Computed values

Crystal, Symmetry, Functional, RI at 589 nm (polarization ⊥ c), "n (E ∥ c, λ = 589 nm)"
tetragonal SrHgBr₄, I4₁/a, r2SCAN+rVV10 shifted to the HSE06 gap, 2.11, 2.03